compound & symmetry & case & method & remark & result \\
\hline
Ag2InSnSb2 & R3m & -1.5% uniaxial strain along [0001] & GGA-PBEsol & - & softest optical mode frequency at q = 0 (negative if unstable) 34.79 cm⁻¹ \\
Fe3Ni2Ta & Fmm2, #42 & - & SevenNet-l3i5 (machine-learned potential) & doubtful: it relaxed to a cell whose proportions differ from the given one's by over 8% & softest optical mode frequency at q = 0 (negative if unstable) 75.66 cm⁻¹ \\
Al3InP2Sb2 & P3m1, #156 & uniaxial [1-100] strain of +1% & r2SCAN meta-GGA & - & softest optical mode frequency at q = 0 (negative if unstable) 42.38 cm⁻¹ \\
Cs2KLa3Te6 & C2/m, #12 & - & r2SCAN meta-GGA & - & softest optical mode frequency at q = 0 (negative if unstable) 48.43 cm⁻¹; direction-averaged optical dielectric constant 5.447; mean long-wavelength refractive index 2.334 \\
GaHfRh6 & P4/mmm, #123 & - & PET-OMat-S (machine-learned potential) & - & softest optical mode frequency at q = 0 (negative if unstable) 100.9 cm⁻¹ \\
Ta4Nb4NiPd3 & I4mm & at 6 GPa & r2SCAN meta-GGA & - & softest optical mode frequency at q = 0 (negative if unstable) 61.19 cm⁻¹ \\
CuGaO4Sn2 & C2/m, #12 & - & GGA-PBEsol & - & softest optical mode frequency at q = 0 (negative if unstable) 82.66 cm⁻¹ \\
NbS & P-6m2, #187 & ε_biax = -2% in the (10-10) plane & SevenNet-0 (machine-learned potential) & - & softest optical mode frequency at q = 0 (negative if unstable) 228.2 cm⁻¹ \\
zircon-type O4ScV & - & 6 GPa & GGA-PBEsol & - & softest optical mode frequency at q = 0 (negative if unstable) 58.14 cm⁻¹; direction-averaged optical dielectric constant 5.160; mean long-wavelength refractive index 2.272; optical birefringence (extraordinary minus ordinary) 0.201 \\
NbVO5 & Ama2 & +2.4% biaxial strain in the (001) plane & r2SCAN meta-GGA & - & softest optical mode frequency at q = 0 (negative if unstable) 33.54 cm⁻¹; direction-averaged optical dielectric constant 3.426; mean long-wavelength refractive index 1.851 \\
Ag3Al & Cmmm, #65 & - & GGA-PBEsol & - & softest optical mode frequency at q = 0 (negative if unstable) 37.79 cm⁻¹; λ_e-ph 0.305; electronic mean free path ℓ at 300 K 17.41 nm \\
Sc3FeO & Pm-3m & -1.5% biaxial strain in the (111) plane, other dimensions held & PET-OMat-S (machine-learned potential) & - & softest optical mode frequency at q = 0 (negative if unstable) 136.5 cm⁻¹ \\
MoN2Ti3 & Imma, #74 & in the HfTi3N2 lattice & MACE-MPA-0 (machine-learned potential) & - & softest optical mode frequency at q = 0 (negative if unstable) 62.51 cm⁻¹ \\
K2ThCu2S4 & C2/m & at 6 GPa & PET-OMat-S+D3(BJ) (machine-learned potential) & - & softest optical mode frequency at q = 0 (negative if unstable) 84.91 cm⁻¹ \\
rutile GeO2 & P42/mnm & +1.5% shear strain between [001] and [110] & HSE12s & - & softest optical mode frequency at q = 0 (negative if unstable) 181.5 cm⁻¹ \\
Ca4Cu & Pm-3m & - & MACE-MPA-0 (machine-learned potential) & - & softest optical mode frequency at q = 0 (negative if unstable) 52.17 cm⁻¹ \\